{"formula": "Au2AlGaO4", "sg": "R-3m", "xc": "HSE06", "bulk modulus [GPa]": 185}
{"formula": "Ba4SbTe2I", "sg": "I4/mmm", "xc": "PBEsol", "hole mass (harmonic mean over directions) [m_e]": 0.322, "shear modulus (Hill average) [GPa]": 15.98, "Young's modulus (Hill average) [GPa]": 40.36, "elastic constant C11 [GPa]": 74.43, "elastic constant C12 [GPa]": 7.21}
{"formula": "AlB4N5", "sg": "I-4", "case": "+1.5% [001] uniaxial strain", "xc": "r²SCAN", "hole mass (harmonic mean over directions) [m_e]": 0.594, "energy relative to the unstrained cell [meV/atom]": 2.455, "uniaxial stress, positive in tension [GPa]": 8.235}
{"formula": "S", "sg": "Cmcm", "case": "at 1.5 GPa", "xc": "rev-vdW-DF2", "computed smallest direct gap [eV]": 0.920}
{"formula": "Cs2SCl2Br4", "sg": "I4/mmm", "xc": "TASK", "hole mass (harmonic mean over directions) [m_e]": 2.124}
{"formula": "Pb2MgCdSn2Se6", "sg": "C2", "xc": "PBEsol", "volume [Å³ per atom]": 25}
{"formula": "SnBiS", "sg": "C2/m", "case": "under 1.5 GPa pressure", "xc": "rev-vdW-DF2", "volume [Å³ per atom]": 29}
{"formula": "PdS2Br6", "sg": "P-1", "xc": "SCAN+rVV10", "remark": "doubtful", "hole mass (harmonic mean over directions) [m_e]": 1.519}
{"formula": "Mg6MnAs2", "sg": "P-62m", "case": "ordered, space group P-62m, 42% unlike pairs", "xc": "r²SCAN", "remark": "not the ground state", "formation energy [eV per atom]": -0.2}
{"formula": "CoCl3", "sg": "P-31m", "xc": "LDA", "energy relative to the C2/m structure [meV/atom]": 6.47}
{"formula": "PtN2O2", "sg": "R-3m", "case": "+2.4% [1-100] uniaxial strain", "xc": "r²SCAN+D3(BJ)", "lattice constant a [Å]": 3.197, "density [g/cm³]": 6.249, "mean distance to the nearest neighbour [Å]": 1.667, "shortest distance from Pt to its first shell of neighbours [Å]": 2.040, "longest distance from Pt to its first shell of neighbours [Å]": 2.055, "mean transverse strain [%]": -0.774}
{"formula": "NaIn3Sb2Te2", "sg": "P-4m2", "xc": "PBEsol", "volume [Å³ per atom]": 36}
{"formula": "In4GaB2P7", "sg": "Imm2", "case": "+3% biaxial strain in the (010) plane, other dimensions held", "xc": "r²SCAN", "onset of strong absorption (10 per μm) [eV]": 2.158, "reflectance at 589 nm [%]": 35.98, "refractive index at 589 nm": 3.951, "extinction coefficient at 589 nm": 0.417, "refractive index at 193 nm": 1.410, "extinction coefficient at 193 nm": 2.620}
{"formula": "RaSrSTe", "sg": "P21/m", "case": "ordered, space group Pm, 50% unlike pairs", "xc": "r²SCAN+SOC", "remark": "doubtful: it includes the strain energy of another functional's geometry", "energy relative to the R3m order [meV/atom]": -2.764}
{"formula": "Ta3Mo5", "sg": "Imm2", "case": "(100) biaxial strain, ε_∥ = +2%, ε_⊥ = 0", "xc": "EAM (force field)", "energy relative to the unstrained cell [meV/atom]": 20.92, "mean in-plane stress, positive in tension [GPa]": 9.723}
{"formula": "C7H3F2Bi", "sg": "P21/m", "xc": "r²SCAN+D3(BJ)", "density [g/cm³]": 3.198, "mean distance to the nearest neighbour [Å]": 1.298, "lattice constant b [Å]": 7.535, "β of the conventional cell [°]": 93.99, "mean distance from the Bi site to its first shell of neighbours [Å]": 2.159}
{"formula": "Mg3Zn4Te7", "sg": "Cm", "xc": "PBEsol", "hole mass (harmonic mean over directions) [m_e]": 0.270, "shear modulus (Hill average) [GPa]": 17.10, "Young's modulus (Hill average) [GPa]": 45.36, "Poisson's ratio (Hill average)": 0.326, "longitudinal speed of sound in a polycrystal [km/s]": 3.705}
{"formula": "TlSe-type InGaSe2", "sg": "I4/mcm", "case": "+2.4% biaxial strain in the (001) plane", "xc": "r²SCAN", "remark": "doubtful: the gap is so narrow that the bands may be crossed or inverted", "computed smallest direct gap [eV]": 0.184}
{"formula": "Al6Se5S", "sg": "P3m1", "case": "+3% biaxial strain in the (0001) plane, other dimensions held", "xc": "r²SCAN+D3(BJ)", "electron effective mass [electron masses]": 0.49}
{"formula": "Co3CuNi4", "sg": "Cm", "xc": "EAM (force field)", "remark": "without LO-TO splitting", "highest zone-center phonon [cm⁻¹]": 317}
{"formula": "chalcopyrite ZnSiAs2", "case": "+1.2% [001] uniaxial strain", "xc": "PET-MAD-S 1.6 (machine-learned potential)", "volume [Å³ per atom]": 22}
{"formula": "Y3Ir3Sn", "sg": "Cmcm", "xc": "r²SCAN", "remark": "without LO-TO splitting", "highest zone-center phonon [cm⁻¹]": 196}
{"formula": "monoclinic BaBiO3", "sg": "C2/m", "case": "-3% uniaxial strain along [001]", "xc": "HSE06", "computed band gap [eV]": 0.8}
{"formula": "B19 TiPd", "sg": "Pmma", "case": "uniaxially strained by +1% along [001], zero transverse strain", "xc": "PBEsol", "density of states within about 0.2 eV of the Fermi level [states/eV per atom]": 1.157, "mean Fermi velocity [10⁵ m/s]": 2.986, "energy relative to the unstrained cell [meV/atom]": 1.135, "uniaxial stress, positive in tension [GPa]": 2.562}
{"formula": "Ti3Br2Cl4", "sg": "P3m1", "xc": "r²SCAN+D3(BJ)", "hole mass (harmonic mean over directions) [m_e]": 0.906}
{"formula": "CeRuAsO", "sg": "P4/nmm", "xc": "PBEsol", "elastic constant C13 [GPa]": 84.73, "elastic constant C33 [GPa]": 132.6, "elastic constant C44 [GPa]": 64.54, "largest spin moment on one atom [μB]": 0.508, "Poisson's ratio (Hill average)": 0.267, "longitudinal speed of sound in a polycrystal [km/s]": 4.963}
{"formula": "CuMgSe2", "sg": "Cmc21", "xc": "HSE06", "computed band gap [eV]": 0.0}
{"formula": "C16H10ZnN4S4", "sg": "C2", "case": "under biaxial strain of +2% in the (010) plane", "xc": "r²SCAN+D3(BJ)", "longest distance from H to its first shell of neighbours [Å]": 1.083, "strain normal to the (010) plane [%]": -1.891}
{"formula": "Sc2C", "sg": "P-3m1", "case": "under biaxial strain of -0.75% in the (0001) plane", "xc": "OFR2", "density of states within about 0.2 eV of the Fermi level [states/eV per atom]": 0.783, "mean Fermi velocity [10⁵ m/s]": 2.142, "energy relative to the unstrained cell [meV/atom]": 1.967, "mean in-plane stress, positive in tension [GPa]": -1.968}
{"formula": "PdCo3SiGe3", "sg": "Cm", "case": "under biaxial strain of -0.8% in the (100) plane", "xc": "HSE06", "computed band gap [eV]": 0.0}
{"formula": "MnRh4CuGa2", "sg": "P4/mmm", "xc": "SCAN", "magnetic moment [μB per atom]": 0.5}
{"formula": "TlNa4Cl5", "sg": "Immm", "xc": "PBEsol", "static dielectric constant": 10}